{"compound": "scheelite SrWO4", "space_group": "I41/a", "experimental value": "formation enthalpy -393 kcal/mol (298 K)", "method": "LDA", "ΔE_f [eV/atom]": -3.08}
{"compound": "NiSi2", "space_group": "Fm-3m", "experimental value": "formation enthalpy -86.5 kJ/mol, or -0.299 eV/atom (298 K)", "method": "rSCAN", "ΔE_f [eV/atom]": -0.33}
{"compound": "Al2Ir", "space_group": "#12", "method": "PBEsol", "ΔE_f [eV/atom]": -0.53}
{"compound": "CdZn4Se5", "space_group": "#160", "method": "r2SCAN", "ΔE_f [eV/atom]": -0.81}
{"compound": "FeCo4", "space_group": "R-3m", "method": "PET-OMat-S (machine-learned potential)", "ΔE_f [eV/atom]": 0.03}
{"compound": "HfWTi2C4", "space_group": "#160", "method": "r2SCAN+SOC", "ΔE_f [eV/atom]": -0.79}
{"compound": "FeCo3Pd2", "space_group": "P2/m", "method": "optB86b-vdW", "remark": "doubtful: it includes the strain energy of another functional's geometry", "ΔE_f [eV/atom]": 0.07}
{"compound": "BaAgAu2Ga", "space_group": "#119", "method": "HSE06", "ΔE_f [eV/atom]": -0.44}
{"compound": "HfPtSSe3", "space_group": "#156", "method": "rVV10", "ΔE_f [eV/atom]": -0.91}
{"compound": "Be4Te3O", "space_group": "#215", "method": "r2SCAN+rVV10", "ΔE_f [eV/atom]": -0.67}
{"compound": "BeAg2GeTe3Se", "space_group": "#1", "method": "r2SCAN", "ΔE_f [eV/atom]": -0.24}
{"compound": "HgBiOS", "space_group": "#5", "method": "AM05", "remark": "doubtful: it includes the strain energy of another functional's geometry", "ΔE_f [eV/atom]": -0.60}